First-principles data

With HSE06 ΔSCF on r²SCAN geometries, we obtain for an O atom (neighbours Ga at 1.82 Å (which has 4 O), Zn at 1.97 Å (4 O), Zn at 2.03 Å (4 O); H at 2.29 Å; 2.29 Å from the defect) at an O vacancy holding one H (charge -1; as H on metal; the missing O was bonded to 3 In; nearest metals In at 1.6 Å, In at 1.9 Å, In at 2.1 Å, Zn at 3.0 Å and Zn at 3.3 Å) in underdense amorphous InGaZnO4 of density 4.75 g/cm³ (remark: not checked against measurements; a learned potential made the glass; it may ionize in a larger cell; metals trap two of the electrons, and in HSE06 such forms are almost never as stable as charge +1; without the cell's charged background, about 0.2 eV higher per unit of positive charge) an O 1s XPS binding energy shift vs. the mean over O atoms in the defect-free film of -0.69 eV.

Calculations on an O atom (bonded to 2 Hf at 1.91 to 2.03 Å with an angle of 126°; 4.3 Å into the amorphous HfO2 from the electrode's outer plane) in a stack of non-crystalline HfO2 confined between the (001) faces of two TiN electrodes with LAK ΔSCF on r²SCAN geometries (remark: atoms' shifts narrowly missed their lab check; one small model of the interface; the stack has a lower, rebuilt form; the shift's zero is unsure by a few tenths of an eV) yield an O 1s core-electron binding energy shift (ΔCEBE), zeroed at the mean for amorphous HfO2 lying 3 to 5.5 Å from the metal of -0.61 eV.

Calculations on an O atom (neighbours In at 2.09 Å (which has 5 O), In at 2.09 Å (5 O), In at 2.15 Å (6 O); 2.42 Å from the defect) at an O vacancy (charge +2; the missing O was bonded to 3 In and 1 Ga; nearest metals Ga at 2.0 Å, In at 2.3 Å, In at 2.5 Å, In at 2.7 Å and In at 3.3 Å) in amorphous In-Ga-O with In:Ga = 1:1 with r²SCAN ΔSCF (remark: not checked against measurements; a learned potential made the glass; without the cell's charged background, about 0.2 eV higher per unit of positive charge) yield an O 1s XPS binding energy shift vs. the mean over O atoms in the defect-free film of -0.17 eV.

With r²SCAN ΔSCF on r²SCAN+rVV10 geometries, we obtain for an O atom (in Cl2HMoOS; bonded to Mo) of the adsorbed product of the step O-MoOCl3* + H2S → O-MoOCl2(SH)* + HCl (earlier: MoOCl4 binds at O-H and loses Cl as HCl) on α-cristobalite SiO2(101) surface with 4.9 single silanol groups per nm² (coverage 0.61 per nm²) (remark: not checked against measurements; the product may have lower forms) an O 1s BE shift (reference: O attached to Mo in MoOCl4 vapor) of -1.21 eV, an initial-state contribution to the O 1s core-level shift relative to O bonded to Mo in gas-phase MoOCl4 of -0.42 eV and an electronic relaxation part of the oxygen 1s XPS shift, referenced to O attached to Mo in MoOCl4 vapour of -0.79 eV.